First-principles data

compound; symmetry; functional; result
Bi2 Fe1 Mn1 O6; Cm, #8; r2SCAN+U+rVV10; "maximum local moment m_max 3.82 μ_B; μ_0M_s 0.00 T; energy advantage of parallel spin alignment over the best alternative arrangement -86 meV per magnetic atom"
Li3BO3 (lithium orthoborate); R3, #146; DFT (r2SCAN); signed distance to the hull of all other phases (positive above) 71 meV/atom
Cu1 Mg1 Sb1; Pnma, #62; DFT (r2SCAN); net magnetic moment μ 0.00 μ_B/atom
spinel CuCr2Se4; -; r2SCAN+rVV10; ΔHf -0.71 eV per atom
Cs3 Ni1 O4; P21/m, #11; DFT (r2SCAN); "density ρ 4.69 g/cm^3; signed distance to the hull of all other phases (positive above) 57 meV/atom; E_coh 3.44 eV per atom"
Li1 Ni1 Sc1 Si1; F-43m, #216; DFT (PBE); ΔHf -0.64 eV per atom
Gd1 I5 Te1 Ti1; P1, #1; DFT (r2SCAN); volume 41.1 Å^3/atom
Mn2Au4ZnAl; P4/mmm; DFT (PBE); "density ρ 12.60 g/cm^3; signed distance to the hull of all other phases (positive above) 11 meV/atom; E_coh 3.25 eV per atom; D(EF) 0.37 per eV per atom"
O4 Ru1 Sb1; I41md, #109; DFT (r2SCAN); signed distance to the hull of all other phases (positive above) -8 meV/atom
P2Se3 (diphosphorus triselenide); I213, #199; DFT (r2SCAN); ΔHf 0.00 eV per atom
ZrAs (zirconium monoarsenide); P63/mmc, #194; r2SCAN+rVV10; net magnetic moment μ 0.00 μ_B/atom
Cs2CoFeSe4; C2; r2SCAN+rVV10; calculated band gap Eg 0.17 eV
Mn3 Si1 Zr2; R-3m, #166; DFT (r2SCAN); "maximum local moment m_max 3.01 μ_B; μ_0M_s 0.20 T; absolute spin polarisation at the Fermi level 17 %; energy advantage of parallel spin alignment over the best alternative arrangement -76 meV per magnetic atom"
Na2WO4; Fd-3m; DFT (PBE); "density ρ 4.95 g/cm^3; E_coh 5.47 eV per atom"
Al3 Cl3 I12 La2; R3, #146; DFT (r2SCAN); volume 64.1 Å^3/atom
SrSnO3 (strontium stannate); R-3, #148; r2SCANh; net magnetic moment μ 0.00 μ_B/atom
H2 K2 P1; Imm2, #44; DFT (r2SCAN); ΔHf -0.34 eV per atom
Mn2 Mo1 O4; Fd-3m, #227; r2SCAN+U; net magnetic moment μ 1.14 μ_B/atom
Ca1 Ge1 Mn3 O8; Cm, #8; r2SCAN+U; volume 11.1 Å^3/atom
Au1 Ca1; Cmcm, #63; DFT (r2SCAN); "modulus of rigidity (G) 20 GPa; elastic modulus 53 GPa"
Ba3 O9 W1 Y2; P-3m1, #164; DFT (r2SCAN); compression modulus 132 GPa
MnOs; P63/mmc; DFT (PBE); "density ρ 15.46 g/cm^3; E_coh 6.11 eV per atom; D(EF) 0.95 per eV per atom"
Ag1 Dy1 Se2; P212121, #19; DFT (r2SCAN); volume 24.8 Å^3/atom
HfOsAs; P-62m; DFT (r2SCAN); net magnetic moment μ 0.00 μ_B/atom